When Zr3HfO8 (Pmm2) (+4.5% shear strain between [100] and [010]) is calculated with PET-OMat-S+D3(BJ) (machine-learned potential), the energy relative to the unstrained cell is 11.75 meV/atom and the shear stress is 7.394 GPa.